First-principles data

## β-vanadium pentoxide
LDA results
conduction-band effective mass: 0.99 m_0

## monoclinic Mo<sub>2</sub>WSe<sub>4</sub>Te<sub>2</sub> (Cm, no. 8), two-dimensional structure, 2 layers
rev-vdW-DF2 results
remark: doubtful
conduction-band effective mass: 0.61 m_0

## rhombohedral cesium calcium iodide (R-3c, no. 167)
r²SCAN results
conduction-band effective mass: 0.70 m_0

## rhombohedral ZrSHCl (R3m, no. 160)
mBEEF results
conduction-band effective mass: 1.20 m_0

## monoclinic AlInScN<sub>3</sub> (C2/c, no. 15)
GGA-PBEsol results
conduction-band effective mass: 0.61 m_0

## triclinic KCsC<sub>2</sub>N<sub>10</sub>O<sub>4</sub> (P1, no. 1)
r²SCAN results
remark: doubtful
conduction-band effective mass: 7.07 m_0

## monoclinic ZrHfK<sub>2</sub>O<sub>6</sub> (Cm, no. 8)
r²SCAN results
conduction-band effective mass: 1.19 m_0

## orthorhombic GaInSc<sub>3</sub>N<sub>5</sub> (Imm2, no. 44)
r²SCAN results
conduction-band effective mass: 0.36 m_0

## rhombohedral Bi<sub>3</sub>Ir<sub>4</sub>SbSe<sub>4</sub> (R3, no. 146)
GGA-PBEsol results
conduction-band effective mass: 0.31 m_0

## monoclinic GaCuSTe (Cc, no. 9)
r²SCAN results
conduction-band effective mass: 0.12 m_0

## monoclinic Ga<sub>3</sub>AlTeS<sub>2</sub>Se (Cm, no. 8)
r2SCAN+D3(BJ) results
conduction-band effective mass: 0.39 m_0

## rhombohedral AlScGa<sub>2</sub>O<sub>6</sub> (R3, no. 146)
LDA results
conduction-band effective mass: 0.37 m_0

## RbInP (C2/m)
optB88-vdW results
conduction-band effective mass: 0.32 m_0

## tetragonal NbK<sub>2</sub>FrO<sub>4</sub> (I-42m, no. 121)
mBEEF results
conduction-band effective mass: 0.55 m_0

## triclinic Ga<sub>2</sub>InAl<sub>5</sub>Sb<sub>4</sub>As<sub>4</sub> (P1, no. 1)
HISS+SOC results
conduction-band effective mass: 0.28 m_0

## TaGaOCl4 (C2), sheet, 1 layer
GGA-PBEsol results
conduction-band effective mass: 0.67 m_0